Computed values

## Mg1 Sb1 Se3 (R-3, rhombohedral)
DFT (LDA) results
electron effective mass: 0.48 m_e